First-principles data

Within r2SCAN meta-GGA, KBaCu2Te4 (I4mm) is found to have a formation energy of -0.81 eV per atom.

Within DFT (PBE), monoclinic Rh3Sc4Ge4 (No. 12) is found to have a formation energy of -0.93 eV per atom.

Within r2SCAN meta-GGA, trigonal NaYC2O6 (No. 163) is found to have a formation energy of -2.27 eV per atom.

tetragonal PbAl2Ba5 (No. 140) (spin-unpolarized) was studied in r2SCAN meta-GGA, where its formation energy equals -0.36 eV per atom.

Within r²SCAN+rVV10, orthorhombic TlOF (No. 63) is found to have a formation energy of -1.27 eV per atom.

Within r²SCAN+rVV10, rhombohedral ReBaO3Cl3 (No. 146) is found to have a formation energy of -2.00 eV per atom.

CdNi2O4 (I41/a) was studied in r²SCAN+U, where its formation energy equals -1.07 eV per atom.

Within r²SCAN+rVV10, orthorhombic RhLiSe2 (No. 58) is found to have a formation energy of -0.74 eV per atom.

La3FeO6 (Cmc21) was studied in r2SCAN meta-GGA, where its formation energy equals -3.23 eV per atom.

K4Ra2SnAs4 (Pna21) was studied in r²SCAN+rVV10, where its formation energy equals -0.82 eV per atom.

Within r2SCAN meta-GGA, rhombohedral Ni9Re2La (No. 166) is found to have a formation energy of 0.00 eV per atom.

orthorhombic TaSrO2N (No. 26) was studied in r²SCANh, where its formation energy equals -2.69 eV per atom.

Within r²SCAN+U, monoclinic FeLaSrLiO6 (No. 8) is found to have a formation energy of -2.35 eV per atom.

Within r2SCAN meta-GGA, NaNbNi2Sb2 (I-42d) is found to have a formation energy of -0.39 eV per atom.

Within r2SCAN meta-GGA, IrBeB (P63mc) is found to have a formation energy of -0.26 eV per atom.

CoO(OH) (R3m) was studied in r²SCAN+rVV10, where its formation energy equals -1.29 eV per atom.